First-principles data

compound  symmetry  case  functional  result
Li1 Ta1 Zr1 (101̄0) surface  P6₃/mmc  16.5 Å thick layer  PBE  electronic density of states near the Fermi level (within about 0.2 eV) 0.959 states/eV per atom
YPtCd  -  (110) film, about 8 Å thick  optB88-vdW  electronic density of states near the Fermi level (within about 0.2 eV) 0.632 states/eV per atom
Nb1 Se4 W1  C2/m  nanosheet, layer number N = 1  PBE+D3(BJ)  electronic density of states near the Fermi level (within about 0.2 eV) 0.594 states/eV per atom
L12 Fe₃Ni (1 1 1) surface  -  4.1 Å thick layer  PBE  electronic density of states near the Fermi level (within about 0.2 eV) 1.178 states/eV per atom; DOS spin polarization near EF -76.37 %; largest local spin magnetic moment μ_spin 2.738 μB
Ge3 Pd5 Pt1 (0 1 0) surface  Amm2  11.5 Å thick layer  PBEsol  electronic density of states near the Fermi level (within about 0.2 eV) 0.296 states/eV per atom
Pb1 Pt1 (101̄0) surface  P6₃/mmc  3.7 Å thick layer  PBE  electronic density of states near the Fermi level (within about 0.2 eV) 0.584 states/eV per atom
Ag1 Ca1 Ni1 P2 (1 0 0) surface  I4̄m2  6.1 Å thick layer  PBEsol  electronic density of states near the Fermi level (within about 0.2 eV) 0.417 states/eV per atom
Ga1 Se1 Te1 Tl1  R3m  nanosheet, 3-layer slab  MS2  electronic density of states near the Fermi level (within about 0.2 eV) 0.064 states/eV per atom